r2SCAN+D4 predicts that ordered P$_2$Se$_{0.5}$S$_{2.5}$ [Cm] (remark: doubtful: the cell and its end members may not have kept one structure) has an energy of mixing ΔE$_{mix}$ (reference states: P$_2$Se$_3$ and P$_2$S$_3$, both in space group C2/m) of 5.775 meV/atom. r2SCAN+D4 gives P$_2$SeS$_2$ [Cm] (remark: doubtful: the cell and its end members may not have kept one structure) an energy of mixing ΔE$_{mix}$ (reference states: P$_2$Se$_3$ and P$_2$S$_3$, both in space group C2/m) of 13.97 meV/atom.